Simulation summary

formula, space group, theory, result
Sn2Cu2Y, P4/nmm, DFT (r2SCAN), interband contribution to ε2 at 3 eV 14; interband contribution to ε2 at 5 eV 7.6
In4NiLa, Pmma, DFT (r2SCAN), interband contribution to ε2 at 0.5 eV 61; interband contribution to ε2 at 0.75 eV 47; interband contribution to ε2 at 1 eV 45; interband contribution to ε2 at 1.25 eV 47; interband contribution to ε2 at 1.5 eV 38; interband contribution to ε2 at 2 eV 23
Al3CuSc3Ge2, P-62m, DFT (r2SCAN), interband contribution to ε2 at 0.5 eV 27; interband contribution to ε2 at 0.75 eV 18; interband contribution to ε2 at 1 eV 23; interband contribution to ε2 at 1.25 eV 29; interband contribution to ε2 at 1.5 eV 29; interband contribution to ε2 at 2 eV 25
Al2Au7Cu2, Immm, DFT (r2SCAN), interband contribution to ε2 at 0.5 eV 83; interband contribution to ε2 at 0.75 eV 55; interband contribution to ε2 at 1 eV 30; interband contribution to ε2 at 1.25 eV 28; interband contribution to ε2 at 1.5 eV 19; interband contribution to ε2 at 2 eV 10
SnSc6As2S3, C2/m, DFT (r2SCAN), interband contribution to ε2 at 0.5 eV 19; interband contribution to ε2 at 0.75 eV 11; interband contribution to ε2 at 1 eV 9.2; interband contribution to ε2 at 1.25 eV 8.5; interband contribution to ε2 at 1.5 eV 9.4; interband contribution to ε2 at 2 eV 11
Sr2IrO4, I41/acd, DFT (r2SCAN), interband contribution to ε2 at 0.5 eV 1.5; interband contribution to ε2 at 0.75 eV 0.51; interband contribution to ε2 at 1 eV 0.22; interband contribution to ε2 at 1.25 eV 0.16; interband contribution to ε2 at 1.5 eV 0.09; interband contribution to ε2 at 2 eV 1.0
Pd3Te2Se6, R-3, DFT (r2SCAN), interband contribution to ε2 at 0.5 eV 50; interband contribution to ε2 at 0.75 eV 23; interband contribution to ε2 at 1 eV 13; interband contribution to ε2 at 1.25 eV 16; interband contribution to ε2 at 1.5 eV 13; interband contribution to ε2 at 2 eV 14
ZnRhNb2, P4/mmm, DFT (r2SCAN), interband contribution to ε2 at 3 eV 14; interband contribution to ε2 at 5 eV 9.1
Ga2InZn6, P4/mmm, DFT (r2SCAN), interband contribution to ε2 at 3 eV 11; interband contribution to ε2 at 5 eV 1.8
In2BiTe3, Immm, r2SCAN+rVV10, interband contribution to ε2 at 3 eV 15; interband contribution to ε2 at 5 eV 4.2
AlPd5Y, P4/mmm, DFT (r2SCAN), interband contribution to ε2 at 3 eV 15; interband contribution to ε2 at 5 eV 7.1
RhFeHf2, P4/mmm, DFT (r2SCAN), interband contribution to ε2 at 0.5 eV 54; interband contribution to ε2 at 0.75 eV 42; interband contribution to ε2 at 1 eV 26; interband contribution to ε2 at 1.25 eV 20; interband contribution to ε2 at 1.5 eV 16; interband contribution to ε2 at 2 eV 16
Nb3W4Mo4, C2/m, DFT (r2SCAN), interband contribution to ε2 at 0.5 eV 38; interband contribution to ε2 at 0.75 eV 31; interband contribution to ε2 at 1 eV 39; interband contribution to ε2 at 1.25 eV 37; interband contribution to ε2 at 1.5 eV 32; interband contribution to ε2 at 2 eV 25
Sn2Ir2La, P4/nmm, DFT (r2SCAN), interband contribution to ε2 at 0.5 eV 33; interband contribution to ε2 at 0.75 eV 40; interband contribution to ε2 at 1 eV 40; interband contribution to ε2 at 1.25 eV 29; interband contribution to ε2 at 1.5 eV 20; interband contribution to ε2 at 2 eV 16
MgZn2-type Re2Nd, -, DFT (r2SCAN), interband contribution to ε2 at 0.5 eV 103; interband contribution to ε2 at 0.75 eV 95; interband contribution to ε2 at 1 eV 65; interband contribution to ε2 at 1.25 eV 49; interband contribution to ε2 at 1.5 eV 40; interband contribution to ε2 at 2 eV 28
Cu2LaBaSb2, P-3m1, r2SCAN+rVV10, interband contribution to ε2 at 3 eV 9.4; interband contribution to ε2 at 5 eV 9.1
ZnCu6Pt, P4/mmm, DFT (r2SCAN), interband contribution to ε2 at 0.5 eV 151; interband contribution to ε2 at 0.75 eV 83; interband contribution to ε2 at 1 eV 34; interband contribution to ε2 at 1.25 eV 20; interband contribution to ε2 at 1.5 eV 15; interband contribution to ε2 at 2 eV 12
Ga4Sc3Y, P4/mmm, DFT (r2SCAN), interband contribution to ε2 at 3 eV 16; interband contribution to ε2 at 5 eV 8.2
TiNi3Pt4, I4/mmm, DFT (r2SCAN), interband contribution to ε2 at 3 eV 20; interband contribution to ε2 at 5 eV 5.8
Ba3Sr2Mg2Au4, P-3m1, r2SCAN+rVV10, interband contribution to ε2 at 0.5 eV 63; interband contribution to ε2 at 0.75 eV 48; interband contribution to ε2 at 1 eV 32; interband contribution to ε2 at 1.25 eV 25; interband contribution to ε2 at 1.5 eV 20; interband contribution to ε2 at 2 eV 8.5
Al2Ga2ScCa, P-3m1, DFT (r2SCAN), interband contribution to ε2 at 3 eV 14; interband contribution to ε2 at 5 eV 6.4
Sn13Rh4Sr3, Pm-3n, DFT (r2SCAN), interband contribution to ε2 at 0.5 eV 77; interband contribution to ε2 at 0.75 eV 45; interband contribution to ε2 at 1 eV 39; interband contribution to ε2 at 1.25 eV 31; interband contribution to ε2 at 1.5 eV 29; interband contribution to ε2 at 2 eV 25
SrAg5Al7, Imm2, DFT (r2SCAN), interband contribution to ε2 at 0.5 eV 66; interband contribution to ε2 at 0.75 eV 49; interband contribution to ε2 at 1 eV 49; interband contribution to ε2 at 1.25 eV 38; interband contribution to ε2 at 1.5 eV 36; interband contribution to ε2 at 2 eV 31
CrScAs2, R-3m, DFT (r2SCAN), interband contribution to ε2 at 0.5 eV 20; interband contribution to ε2 at 0.75 eV 18; interband contribution to ε2 at 1 eV 17; interband contribution to ε2 at 1.25 eV 15; interband contribution to ε2 at 1.5 eV 15; interband contribution to ε2 at 2 eV 16
La8As3PSe4, R-3m, r2SCAN+rVV10, interband contribution to ε2 at 3 eV 5.0; interband contribution to ε2 at 5 eV 7.9
CuNi2W, P4/mmm, DFT (r2SCAN), interband contribution to ε2 at 3 eV 24; interband contribution to ε2 at 5 eV 9.1
NiHf6Ge2, P-62m, DFT (r2SCAN), interband contribution to ε2 at 0.5 eV 69; interband contribution to ε2 at 0.75 eV 43; interband contribution to ε2 at 1 eV 23; interband contribution to ε2 at 1.25 eV 19; interband contribution to ε2 at 1.5 eV 24; interband contribution to ε2 at 2 eV 22
In5ZnHf6, Cmmm, DFT (r2SCAN), interband contribution to ε2 at 3 eV 15; interband contribution to ε2 at 5 eV 11
GaZn3Ag12, P4/mmm, DFT (r2SCAN), interband contribution to ε2 at 0.5 eV 96; interband contribution to ε2 at 0.75 eV 33; interband contribution to ε2 at 1 eV 15; interband contribution to ε2 at 1.25 eV 8.8; interband contribution to ε2 at 1.5 eV 7.3; interband contribution to ε2 at 2 eV 6.3
Ga2Zn2Au3, C2/m, DFT (r2SCAN), interband contribution to ε2 at 0.5 eV 67; interband contribution to ε2 at 0.75 eV 54; interband contribution to ε2 at 1 eV 43; interband contribution to ε2 at 1.25 eV 35; interband contribution to ε2 at 1.5 eV 26; interband contribution to ε2 at 2 eV 19
In5RuY3, P-62m, DFT (r2SCAN), interband contribution to ε2 at 3 eV 17; interband contribution to ε2 at 5 eV 8.6
Al2GaAu3, P21/m, DFT (r2SCAN), interband contribution to ε2 at 3 eV 17; interband contribution to ε2 at 5 eV 4.7